Calculations on HCl-adsorbed anatase TiO$_{2}$(101) (5.2 HCl/nm², initially bare) (in-plane supercell area: 1.16 nm2) with r2SCAN+rVV10 (remark: from a provisional projection) yield an average H–O ICOHP of added H bonded to 1 O of -9.22 eV and a mean ICOBI per H–O bond, added H with 1 O neighbors of 0.76.

Calculations on hydroxylated α-Al$_{2}$O$_{3}$(0001) with 15.3 bridging OH/nm², after adsorption of 1.5 HF/nm² (in-plane supercell area: 1.37 nm2) with r2SCAN+rVV10 (remark: a rebuilt layer, which a real surface needn't reach; from a provisional projection) yield an average H–O ICOHP of added H bonded to 1 O of -9.13 eV and a mean ICOBI per H–O bond, added H with 1 O neighbors of 0.82.

Calculations on HF/hydroxylated β-Ga$_{2}$O$_{3}$(010) (HF coverage 0.7 nm⁻², initial terminal OH 5.8 nm⁻², initial bridging OH 5.8 nm⁻²) (in-plane supercell area: 1.37 nm2) with r2SCAN+rVV10 (remark: from a provisional projection) yield an average H–O ICOHP of added H bonded to 1 O of -9.25 eV and a mean ICOBI per H–O bond, added H with 1 O neighbors of 0.76.

Calculations on initially clean m-ZrO$_{2}$($\bar{1}$11) with an adsorbed HBr density of 5.3 × 10¹⁴ cm⁻² (in-plane supercell area: 1.33 nm2) with r2SCAN+rVV10 (remark: a rebuilt layer, which a real surface needn't reach; from a provisional projection) yield an average H–O ICOHP of added H bonded to 1 O of -8.84 eV and a mean ICOBI per H–O bond, added H with 1 O neighbors of 0.72.

With r2SCAN+rVV10, we obtain for fluorinated bixbyite In2O3(111), with 3.4 bridging F per nm², after adsorbing 2.3 HF per nm² (1.78 nm² cell) (remark: a rebuilt layer, which a real surface needn't reach; from a provisional projection) an average H–O ICOHP of added H bonded to 1 O of -9.35 eV and a mean ICOBI per H–O bond, added H with 1 O neighbors of 0.76.

Calculations on GaN(0001) with 1.9 × 10¹⁴ HF/cm² adsorbed on an initial termination of 75% Ga–OH and 25% Ga–H$_{2}$O (in-plane supercell area: 1.05 nm2) with r2SCAN+rVV10 (remark: from a provisional projection; the polar slab has an unscreened field; the starting surface has a lower form) yield an average H–O ICOHP of added H bonded to 1 O of -8.19 eV and a mean ICOBI per H–O bond, added H with 1 O neighbors of 0.63.

With r2SCAN+rVV10, we obtain for hydroxylated monoclinic-phase HfO$_{2}$($\bar{1}$11) with 2.3 terminal OH/nm² and 2.3 bridging OH/nm², after adsorbing 1.5 HCl/nm² (in-plane supercell area: 1.31 nm2) (remark: from a provisional projection) an average H–O ICOHP of added H bonded to 1 O of -8.66 eV and a mean ICOBI per H–O bond, added H with 1 O neighbors of 0.70.

Calculations on a rearranged form of fluorinated wurtzite ZnO(10-10), with F, after adsorbing 6.0 HF per nm² (1.34 nm² cell) with r2SCAN+rVV10 (remark: a rebuilt layer, which a real surface needn't reach; from a provisional projection) yield an average H–O ICOHP of added H bonded to 1 O of -9.51 eV and a mean ICOBI per H–O bond, added H with 1 O neighbors of 0.76.

Calculations on initially clean amorphous InGaZnO$_{4}$ after adsorption of 12.0 HF/nm² (in-plane supercell area: 1.16 nm2) with r2SCAN+rVV10 (remark: a rebuilt layer, which a real surface needn't reach; from a provisional projection; one patch of a glass that a learned potential made) yield an average H–O ICOHP of added H bonded to 1 O of -9.19 eV and a mean ICOBI per H–O bond, added H with 1 O neighbors of 0.73.

Calculations on the hydroxylated (0001) surface of α-quartz SiO$_{2}$, initially with 9.7 geminal silanol groups nm⁻², after adsorbing 1.4 HF nm⁻² (in-plane supercell area: 1.44 nm2) with r2SCAN+rVV10 (remark: from a provisional projection) yield an average H–O ICOHP of added H bonded to 1 O of -9.13 eV and a mean ICOBI per H–O bond, added H with 1 O neighbors of 0.82.

With r2SCAN+rVV10, we obtain for initially bare bixbyite Y2O3(111), after adsorbing 4.6 HF per nm² (1.94 nm² cell) (remark: a rebuilt layer, which a real surface needn't reach; from a provisional projection) an average H–O ICOHP of added H bonded to 1 O of -9.37 eV and a mean ICOBI per H–O bond, added H with 1 O neighbors of 0.83.

With r2SCAN+rVV10, we obtain for HCl/MgO(100) (8.5 molecules nm⁻² adsorbed on the clean surface) (in-plane supercell area: 1.41 nm2) (remark: a rebuilt layer, which a real surface needn't reach; from a provisional projection) an average H–O ICOHP of added H bonded to 1 O of -9.52 eV and a mean ICOBI per H–O bond, added H with 1 O neighbors of 0.78.